DFT results

At the the study of a defect (r2SCAN, against HSE06's band edges) level, a H interstitial defect in KSbO$_2$ (C2/c) shows a defect's formation energy in mid-gap, under the growth that favours it of 1.14 eV.

According to the study of a defect (r2SCAN+rVV10, against HSE06's band edges), Te-site Sb in Ra$_2$TeSe (R-3m) has a defect's formation energy in mid-gap, under the growth that favours it of 0.81 eV.

At the the study of a defect (r2SCAN, against HSE06's band edges) level, P on S's site in CaCu2S2 (P-3m1) shows a defect's formation energy in mid-gap, under the growth that favours it of 0.93 eV.

According to the study of a defect (r2SCAN+rVV10, against HSE06's band edges, with one trapped carrier's self-interaction removed), interstitial H in Mg2BiI (I-42d) has a defect's formation energy in mid-gap, under the growth that favours it of 1.09 eV.

According to the study of a defect (r2SCAN, against HSE06's band edges), S-site P in Cs$_2$Zn$_3$S$_4$ (Ibam) has a defect's formation energy in mid-gap, under the growth that favours it of 0.73 eV.

At the the study of a defect (r2SCAN, against HSE06's band edges) level, a H interstitial defect in CdBeTe$_2$ (I-42d) shows a defect's formation energy in mid-gap, under the growth that favours it of 1.74 eV.

According to the study of a defect (r2SCAN, against HSE06's band edges, with one trapped carrier's self-interaction removed), Y-site Mg in Y$_2$HgO$_4$ (P-3m1) has a defect's formation energy in mid-gap, under the growth that favours it of 1.63 eV.

At the the study of a defect (r2SCAN+rVV10, against HSE06's band edges) level, a H interstitial defect in K$_3$SbSe$_4$ (R3c) shows a defect's formation energy in mid-gap, under the growth that favours it of 1.43 eV.